DFT results

When ScCr2Ge2 (I4/mmm) (-1.5% biaxial strain in the (001) plane, other dimensions held) is calculated with PBEsol, the density of states within about 0.2 eV of the Fermi energy is 0.521 states/eV per atom, the largest local magnetic moment (spin contribution) is 1.727 μB, the E(ε) − E(0) is 5.684 meV/atom and the average of the two in-plane principal stresses (tension taken as positive) is -3.839 GPa.

We ran HSE06 on AlTlAgCuS₄ (I4̄, no. 82) and found that its volume is 21.8 Å3/atom.